First-principles data

4H-SiC, (Hᵢ + Cl_C) complex, 4H polytype, charge 0, Cs symmetry, local vibrational mode: the 3rd highest of 3, a bend or wag of H across its bond to Si
functional: HSE06 at r²SCAN's lattice
wave number within the harmonic approximation: 1431 1/cm